MgNi₄Al₃ intermetallic (space group R3̄m) was studied in r²SCAN, where its magnetization M equals 0.00 μB per atom.
CuMg₉O₁₀ (copper magnesium oxide) (space group P3̄m1) was studied in PBE, where its magnetization M equals 0.05 μB per atom.